Calculated properties

At the DFT-PBEsol level, NbS6Ta5 [No. 162] shows an E_f of -0.92 eV atom⁻¹.
According to PET-MAD-S 1.6 (machine-learned potential), AlNb6W [No. 200] has an E_f of -0.09 eV atom⁻¹.
According to MS-B86bl, CaMn2As2 [P-3m1] (remark: not the ground state) has an E_f of -0.59 eV atom⁻¹.
According to DFT-HSE06, HfScZn2 [No. 225] has an E_f of -0.26 eV atom⁻¹.